Calculated properties

crystal; space group; functional; remark; total magnetic moment per atom [μ_B/atom]
AgZnAl2; R-3m; r²SCAN; -; 0.00
CuGeAsTe; Pca2_1; r2SCAN+rVV10; -; 0.00
NaLa8Ag7O16; P-1; r2SCANh; -; 0.00
Pd2Cu5; C2/c; r²SCAN; -; 0.00
InGa3O6; Cm; HSE; -; 0.00
BiSc6S4; Cmcm; r2SCAN+rVV10; -; 0.00
YPdSn; Pnma; r²SCAN; -; 0.00
Ba2Ni2Ga; P-3m1; r2SCAN+rVV10; the magnetic order is undecided; 0.13
cesium metaphosphate; P2_1/c; r2SCAN+rVV10; -; 0.00
Ga16Al16SbAs31; Fmm2; r2SCANh; -; 0.00
CuGeAsSe; R3m; r²SCAN; -; 0.00
La3ThN4; Pm-3m; r²SCAN; -; 0.00
FeRh6Ga5; Cmmm; r²SCAN; -; 0.00
CoTcSb2O6; C2/c; r2SCAN+U; -; 0.00
Ag2TeS3; Cc; r²SCAN; -; 0.00
cubic potassium hexafluoromanganate(IV); -; r2SCAN+U; the magnetic order is undecided; 0.00